DFT results

formula, symmetry, theory, result
BO, I4̄2d, r²SCAN, maximum zone-center phonon frequency without the nonanalytic correction 1457 1/cm
ZnMnO2, I-42d, r2SCAN+U, maximum zone-center phonon frequency without the nonanalytic correction 530 1/cm; IR intensity ratio I_max/ΣI 68 %; integrated molar absorption coefficient of the strongest IR line 1374 km/mol per formula unit; total IR intensity per unit volume 40.52 km/mol per Å³; wavenumber of the most intense infrared absorption band 391 1/cm